DFT results

| Compound | Space group | Theory | Result |
|---|---|---|---|
| Sr₉Bi₄O₃ | I4mm | r2SCAN meta-GGA | crystal density 5.72 g/cm^3; energy relative to competing phases 35 meV per atom; cohesive energy per atom 3.94 eV atom⁻¹ |
| Na3Ga4Nb3N10 | P3m1 | r2SCAN meta-GGA | crystal density 5.42 g/cm^3; energy relative to competing phases 41 meV per atom; cohesive energy per atom 4.91 eV atom⁻¹; electronic density of states at the Fermi level N(EF) 0.08 per eV per atom |
| SnGe₂Si | P4̄m2 | r2SCAN meta-GGA | crystal density 4.90 g/cm^3; cohesive energy per atom 3.85 eV atom⁻¹ |
| Ag₂UO₄ | Cmce | r2SCAN meta-GGA | crystal density 8.33 g/cm^3; energy relative to competing phases -18 meV per atom; cohesive energy per atom 5.15 eV atom⁻¹ |
| CuSe₂O₅ | C2/c | r2SCAN+U+rVV10 | crystal density 4.64 g/cm^3; energy relative to competing phases -9 meV per atom |
| Li₂Mg₂Hg₃Al₂S₉ | P1 | r2SCAN+rVV10 | crystal density 4.21 g/cm^3; cohesive energy per atom 3.53 eV atom⁻¹ |
| GdO(OH) | P21/m | r2SCAN meta-GGA | crystal density 6.81 g/cm^3; energy relative to competing phases -27 meV per atom; cohesive energy per atom 5.79 eV atom⁻¹ |
| RbLaGeO₄ | Pnma | r2SCAN+rVV10 | crystal density 4.89 g/cm^3; energy relative to competing phases 17 meV per atom; cohesive energy per atom 5.54 eV atom⁻¹ |
| CdMnHf2O7 | Cmcm | r2SCAN meta-GGA | crystal density 8.66 g/cm^3; energy relative to competing phases 18 meV per atom; cohesive energy per atom 6.22 eV atom⁻¹ |
| InAlO₃ | Pnma | DFT-LDA | crystal density 6.61 g/cm^3; energy relative to competing phases 35 meV per atom |
| Ti₂Ru₈AlSi₅ | P4/mmm | r2SCAN meta-GGA | crystal density 8.66 g/cm^3; energy relative to competing phases 22 meV per atom; cohesive energy per atom 6.25 eV atom⁻¹; electronic density of states at the Fermi level N(EF) 0.26 per eV per atom |
| Hg₅Zn₃S₈ | I4̄m2 | r2SCAN meta-GGA | crystal density 6.46 g/cm^3; energy relative to competing phases 41 meV per atom; cohesive energy per atom 2.38 eV atom⁻¹ |